DFT results

With DFT-HSE06, we obtain for Ga vacancy in Zr2Pt2GaBi [I-42d] a (+/0) thermodynamic transition level above the valence band edge of 0.35 eV, a (+/0) thermodynamic transition level below the conduction band edge of 0.90 eV, a (0/-) thermodynamic transition level above the valence band edge of 0.73 eV, a (0/-) thermodynamic transition level below the conduction band edge of 0.52 eV, a (-/2-) thermodynamic transition level above the valence band edge of 0.75 eV and a (-/2-) thermodynamic transition level below the conduction band edge of 0.49 eV.

With r2SCAN with HSE06 band edges, we obtain for Mn_Hf in lithium hafnate [C2/c] (remark: further charges may be stable) a (0/-) thermodynamic transition level above the valence band edge of 3.28 eV and a (0/-) thermodynamic transition level below the conduction band edge of 2.74 eV.

Calculations on Hᵢ in Al₈SbAs₇ [F-43m] with DD-RSH-CAM yield a (+/-) thermodynamic transition level above the valence band edge of 0.78 eV and a (+/-) thermodynamic transition level below the conduction band edge of 1.02 eV.

With r2SCAN with HSE06 band edges, we obtain for Mo on V's site in AlV3O9 [C2/c] (site 8f at 0.12 0.1 0.18) a (+/0) thermodynamic transition level above the valence band edge of 3.07 eV and a (+/0) thermodynamic transition level below the conduction band edge of 0.83 eV.